Simulation summary

the reaction cyclo[CH(CH(CH3)2)CH2CH2CH(CH3)CH2CH2]* → cyclo[C(CH(CH3)2)CH2CH2CH(CH3)CH2CH2]* + H* on Ru(10-15) by RPBE//rev-vdW-DF2 → energy of the transition state relative to the gas-phase reactant 1.45 eV
the reaction HCOOH* → CHOH* + O* on Mo(110) precovered with 2.3 (Cp) per nm², 1.75 nm² cell by r2SCAN+rVV10//rev-vdW-DF2 (remark: the same calculation in rev-vdW-DF2 missed its lab check on clean surfaces' barriers; the barrier may be too high, as the path starts above the reactants' lowest state; any barrier to entering the layer is left out) → energy of the transition state relative to the gas-phase reactant -1.38 eV
step Al(acac)I2_ad → Al(acac)I_ad + I_ad on the Al/Rh-terminated RhAl(110) slab, acac: acetylacetonate by r2SCAN+rVV10//rev-vdW-DF2 (remark: the same calculation in rev-vdW-DF2 missed its lab check; the barrier may be too low, as DFT didn't follow the whole path) → energy of the transition state relative to the gas-phase reactant -3.25 eV
the reaction Ta(CH3)3Cl2* → Ta(CH3)3Cl* + Cl* on Al-terminated Al3Ta(110) by rev-vdW-DF2 (remark: this method missed its lab check) → energy of the transition state relative to the gas-phase reactant -0.31 eV
reaction Al(iPr-amd)Cl2* → Al(iPr-amd)Cl* + Cl* on Al/Co-terminated CoAl(110), iPr-amd: N,N'-diisopropylacetamidinate by optB88-vdW//rev-vdW-DF2 (remark: the same calculation in rev-vdW-DF2 missed its lab check) → energy of the transition state relative to the gas-phase reactant -1.46 eV
reaction Ru(tmm)(CO)3* → Ru(CH2C(CH)CH2)(CO)3* + H* on Al-terminated RuAl(100) precovered with 1.9 tmm per nm², 1.61 nm² cell, tmm: trimethylenemethane by rev-vdW-DF2 (remark: this method missed its lab check on clean surfaces' barriers; any barrier to entering the layer is left out) → energy of the transition state relative to the gas-phase reactant -0.34 eV
HCHO(ads) → HCO(ads) + H(ads) on Ir(111) at a CH precoverage of 3.9 nm⁻², 1.03 nm² of surface per periodic cell by RPBE//rev-vdW-DF2 (remark: any barrier to entering the layer is left out; the saddle is mainly another motion than the bond's breaking) → energy of the transition state relative to the gas-phase reactant 0.13 eV
the reaction Cu(acac)2* → Cu(acac)* + acac* on Al-terminated θ-CuAl2(001) precovered with 10.9 O per nm², 1.83 nm² cell, acac: acetylacetonate by rev-vdW-DF2 (remark: this method missed its lab check on clean surfaces' barriers; the layer has a lower arrangement that the search missed; the surface itself rearranges; counts from the reactant's rearranged layer; the top may be too high, as its layer is in a higher form than the reactant's; only an estimate, as no saddle converged; further bonds break past the saddle) → energy of the transition state relative to the gas-phase reactant -4.05 eV
elementary step SiH2Cl2* → SiH2Cl* + Cl* over the silicon-terminated (021) facet of C49-phase TiSi2 (axis convention a < c < b) by RPBE//rev-vdW-DF2 (remark: DFT didn't follow the whole path) → energy of the transition state relative to the gas-phase reactant 0.99 eV
the reaction C2H4* → CH2CH* + H* on Al/Sc-terminated Al3Sc(111) precovered with 13.8 N per nm², 1.16 nm² cell by rev-vdW-DF2 (remark: this method missed its lab check on clean surfaces' barriers; the layer has a lower arrangement that the search missed; the barrier may be too high, as the path starts above the reactants' lowest state; the surface itself rearranges; counts from the reactant's rearranged layer; the top may be too high, as its layer is in a higher form than the reactant's; the layer is metastable) → energy of the transition state relative to the gas-phase reactant 0.46 eV, energy of the transition state less that on the clean surface, both relative to the gas 0.44 eV
the reaction O2* → 2 O* on Rh(111) precovered with 2.0 CH2CHCH2 per nm², 1.01 nm² cell by r2SCAN+rVV10//rev-vdW-DF2 (remark: the same calculation in rev-vdW-DF2 missed its lab check on clean surfaces' barriers; any barrier to entering the layer is left out; the slab's lower magnetic state isn't used) → energy of the transition state relative to the gas-phase reactant -1.75 eV
reaction SiH2Cl2* → SiH2Cl* + Cl* on Co/Si-terminated CoSi(100) precovered with 8.5 Cl per nm², 1.17 nm² of surface per periodic cell by r2SCAN+rVV10//rev-vdW-DF2 (remark: the same calculation in rev-vdW-DF2 missed its lab check on clean surfaces' barriers; the layer rearranges into a higher form than its reference, and a lower one may exist; the slab's lower magnetic state isn't used) → energy of the transition state relative to the gas-phase reactant 2.20 eV
the reaction SiHI3* → SiHI2* + I* on Si-terminated hexagonal MoSi2(10-11) by RPBE//rev-vdW-DF2 (remark: the saddle is mainly another motion than the bond's breaking; further bonds break past the saddle) → energy of the transition state relative to the gas-phase reactant 0.70 eV
the reaction Al(iPr-amd)(CH3)2* → Al(iPr-amd)(CH3)* + CH3* on Al/Ni-terminated NiAl(110), iPr-amd: N,N'-diisopropylacetamidinate by RPBE//rev-vdW-DF2 → energy of the transition state relative to the gas-phase reactant 1.33 eV
SiBrCl3(ads) → SiCl3(ads) + Br(ads) on Si-terminated TaSi2(10-12) by RPBE//rev-vdW-DF2 → energy of the transition state relative to the gas-phase reactant 0.88 eV
SiCl3N(C(CH3)(NCH3))(CH3)* → SiCl2N(C(CH3)(NCH3))(CH3)* + Cl* on the Ni-terminated δ-Ni2Si(100) surface (b < a < c) by rev-vdW-DF2 (remark: this method missed its lab check; DFT didn't follow the whole path) → energy of the transition state relative to the gas-phase reactant -1.13 eV
dissociation of adsorbed CH3CH2CH2CH3 into adsorbed CH3CH2CH2CH2 and an adsorbed H atom on Al-terminated γ-TiAl(110) by RPBE//rev-vdW-DF2 → energy of the transition state relative to the gas-phase reactant 1.95 eV
decomposition of surface-bound CH3CH2I to surface-bound CH2CH2I and hydrogen adatom on Cu(111) by RPBE//rev-vdW-DF2 (remark: a reactant or product has no intact minimum) → energy of the transition state relative to the gas-phase reactant 1.82 eV
the reaction SiCl4* → SiCl3* + Cl* on Ni/Si-terminated NiSi(111) by RPBE//rev-vdW-DF2 → energy of the transition state relative to the gas-phase reactant 1.05 eV
decomposition of surface-bound CH3N(CH3)CHCHN(CH3)CH3 to surface-bound CH3N(CH3)CHCN(CH3)CH3 and hydrogen adatom on Co(0001) by RPBE//rev-vdW-DF2 → energy of the transition state relative to the gas-phase reactant 0.88 eV